Calculated properties

O-vacancy defect in an a-Ga-Zn-O film composition of Ga:Zn = 5:1 (atomic), E_F = E_CBM, μ = ½E(O2)
functional: HSE06
remark: a learned potential made the glass; not checked against measurements
sample-to-sample standard deviation of E_form at the most favourable site, charge state +2: 0.21 eV